First-principles data

Formula & Space group & System & Theory & Remark & Result \\
\hline
RbPrO2 & R-3m & - & RPA on RPBE's orbitals, for r²SCAN's lowest face & - & surface formation energy calculated within the random-phase approximation (RPA) 0.67 J m⁻² \\
Cu3Au-type MgPt$_3$ & - & neutral vacancy on the magnesium sublattice & r2SCAN & - & M$_{tot}$(with vacancy) − M$_{tot}$(pristine) 0.00 μB \\
InAl$_3$Sb$_4$ & #215 & - & r2SCAN & - & volume per atom 30.8 Å³ per atom \\
AgCuHgSnSe4 & I-4 & - & HSE06 & - & calculated min. direct gap 0.25 eV \\
CoAl$_{31}$ & #221 & - & r2SCAN & - & formation enthalpy -0.01 eV/atom \\
Ag$_2$ZnIn$_2$S$_5$ & #20 & (1 3 0) face & r2SCAN & - & r²SCAN adsorption energy E$_{ads}$ of molecularly adsorbed H$_2$ -0.08 eV \\
Ca7VMo8O32 & P1 & - & r²SCANh & the magnetic order is undecided & site magnetic moment (max.) 2.20 μB; μ$_{0M}$ 0.06 T \\
Li$_6$TlSn & #166 & - & r²SCAN+rVV10 & - & bulk elastic modulus 28 GPa \\